Sr2Cu4Ge3Si (space group P-4m2) was studied in r2SCAN, where its ΔE_f equals -0.34 eV atom⁻¹.
Within r²SCAN+rVV10, cubic Ca₃LaAs₃ (space group P2₁3) is found to have a ΔE_f of -1.52 eV atom⁻¹.
monoclinic KTl₂OsBr₈ (space group P2/m) was studied in r²SCAN+rVV10, where its ΔE_f equals -0.72 eV atom⁻¹.
Within r²SCAN+rVV10, tetragonal Cs₄OAt₂ (space group I4/mmm) is found to have a ΔE_f of -1.45 eV atom⁻¹.